AgInGa₅ in P4/mmm, Pd_Ag, substitution level 1/8 / HSE / substitution energy -1.49 eV